Calculated properties

monoclinic Sc₆GeTe₅ [C2/m] by r2SCAN => avg. Bader vol. (Sc) 12.5 Å^3, avg. Bader vol. (Ge) 32.8 Å^3, avg. Bader vol. (Te) 38.2 Å^3
Na2Nb3Cl9 [C2/m] by r2SCAN => avg. Bader vol. (Na) 11.2 Å^3, avg. Bader vol. (Nb) 13.8 Å^3, avg. Bader vol. (Cl) 29.6 Å^3
hexagonal Cu₂Si [P6̄2m] by r2SCAN => avg. Bader vol. (Cu) 11.3 Å^3, avg. Bader vol. (Si) 13.5 Å^3
RbK2SbBr8 [P-1] by r2SCAN+rVV10 => avg. Bader vol. (Rb) 32.0 Å^3, avg. Bader vol. (K) 22.4 Å^3, avg. Bader vol. (Sb) 16.1 Å^3, avg. Bader vol. (Br) 39.5 Å^3
monoclinic SnSiSe₃ [P2₁/c] by r2SCAN+rVV10 => avg. Bader vol. (Sn) 27.5 Å^3, avg. Bader vol. (Si) 8.5 Å^3, avg. Bader vol. (Se) 33.8 Å^3
tetragonal Fe₂CoPdPt₄ [P4mm] by r2SCAN => avg. Bader vol. (Fe) 9.9 Å^3, avg. Bader vol. (Co) 9.9 Å^3, avg. Bader vol. (Pd) 14.3 Å^3, avg. Bader vol. (Pt) 17.1 Å^3
tetragonal Na₂SrCeF₈ [I4̄m2] by r2SCAN => avg. Bader vol. (Na) 8.4 Å^3, avg. Bader vol. (Sr) 15.9 Å^3, avg. Bader vol. (Ce) 14.9 Å^3, avg. Bader vol. (F) 15.3 Å^3
orthorhombic GdCuSi₂ [Cmcm] by r2SCAN => avg. Bader vol. (Gd) 17.2 Å^3, avg. Bader vol. (Cu) 14.0 Å^3, avg. Bader vol. (Si) 18.5 Å^3
orthorhombic Y₃Au₄Sn₄ [Immm] by r2SCAN => avg. Bader vol. (Y) 17.1 Å^3, avg. Bader vol. (Au) 25.0 Å^3, avg. Bader vol. (Sn) 25.6 Å^3
trigonal Nb₃Mn₈Ir [P3m1] by r2SCAN => avg. Bader vol. (Nb) 15.6 Å^3, avg. Bader vol. (Mn) 12.8 Å^3, avg. Bader vol. (Ir) 21.9 Å^3
orthorhombic NdPd₂Ge [Pnma] by r2SCAN => avg. Bader vol. (Nd) 19.2 Å^3, avg. Bader vol. (Pd) 20.2 Å^3, avg. Bader vol. (Ge) 17.0 Å^3
Ga4V2O9 [P-3c1] by r2SCAN+U => avg. Bader vol. (Ga) 7.1 Å^3, avg. Bader vol. (V) 7.9 Å^3, avg. Bader vol. (O) 11.5 Å^3
monoclinic Li₃Y₂ScSe₆ [C2/m] by r2SCAN => avg. Bader vol. (Li) 4.0 Å^3, avg. Bader vol. (Y) 14.8 Å^3, avg. Bader vol. (Sc) 10.9 Å^3, avg. Bader vol. (Se) 36.0 Å^3
MoCuAl2 [Cmmm] by r2SCAN => avg. Bader vol. (Mo) 22.5 Å^3, avg. Bader vol. (Cu) 15.6 Å^3, avg. Bader vol. (Al) 9.5 Å^3
SrPdZn2 [Cmcm] by r2SCAN => avg. Bader vol. (Sr) 20.4 Å^3, avg. Bader vol. (Pd) 23.8 Å^3, avg. Bader vol. (Zn) 21.0 Å^3
monoclinic Ca₂MgPd₂ [C2/c] by r2SCAN => avg. Bader vol. (Ca) 15.4 Å^3, avg. Bader vol. (Mg) 11.8 Å^3, avg. Bader vol. (Pd) 35.8 Å^3